First-principles data

r2SCAN meta-GGA predicts that Sn on Ga's site next to interstitial H in beta-Ga2O3 (C2/m) (charge 0, on the Ga site with 6 O at 1.94 to 2.07 Å, atom: Sn with 6 O at 2.02 to 2.12 Å, part of the defect) has a ground-state Bader charge of Sn of 2.54 e.